| Crystal | Space group | Theory | E_f [eV atom⁻¹] |
|---|---|---|---|
| RbSbO2 | C2/c | r2SCAN+rVV10 | -1.68 |
| Mn7Li15SbO24 | C2 | r2SCAN+U | -2.15 |